Calculated properties

Ba2CrO4 (barium chromium oxide) (I4/mmm, tetragonal), on the lattice of Ba2MoO4 by AM05 → density of states within about 0.2 eV of the Fermi energy 0.541 states/eV per atom, spin polarisation of the electronic states near the Fermi level 99.44 %, largest atomic spin magnetic moment 1.860 μB
In3BP3As (R3m, rhombohedral) by r²SCAN+D3(BJ)-ATM → density of states within about 0.2 eV of the Fermi energy 0.040 states/eV per atom
NbZr3N4 (Pmmm) by r2SCAN meta-GGA → density of states within about 0.2 eV of the Fermi energy 0.354 states/eV per atom
SrPd4In (F-43m) by rSCAN → density of states within about 0.2 eV of the Fermi energy 0.415 states/eV per atom
Pd2MgCu3 (P4/mmm) by r²SCAN+SOC → density of states within about 0.2 eV of the Fermi energy 0.312 states/eV per atom
TiHfGe2Si2 (C2, monoclinic) by HSE06 hybrid DFT → density of states within about 0.2 eV of the Fermi energy 0.290 states/eV per atom
intermetallic Ba3Ca (Fm-3m, cubic) by HSE03 → density of states within about 0.2 eV of the Fermi energy 1.494 states/eV per atom, mean Fermi speed 2.056 10⁵ m/s
zirconium monogermanide (ZrGe) (Fm-3m, cubic) by DFT-LDA → density of states within about 0.2 eV of the Fermi energy 0.246 states/eV per atom, mean Fermi speed 4.799 10⁵ m/s, Drude ħω_p (rms average over x, y and z) 2.787 eV, bulk resistivity × MFP, directional mean 33.07 10⁻¹⁶ Ω m²
intermetallic NbPt3 (Pm-3m, cubic), -0.5% biaxial strain in the (001) plane by GGA-PBEsol → density of states within about 0.2 eV of the Fermi energy 1.332 states/eV per atom, mean Fermi speed 2.414 10⁵ m/s, E_strain 0.799 meV per atom, mean in-plane normal stress in the tension-positive convention -1.754 GPa
intermetallic Zn5GaSn (P4/mmm, tetragonal) by GGA-PBEsol → density of states within about 0.2 eV of the Fermi energy 0.330 states/eV per atom
Ti2NbAl2 (Amm2) by HSE06 hybrid DFT → density of states within about 0.2 eV of the Fermi energy 0.584 states/eV per atom
V4B2SnGe (P-6m2, hexagonal) by HSE06 hybrid DFT → density of states within about 0.2 eV of the Fermi energy 0.453 states/eV per atom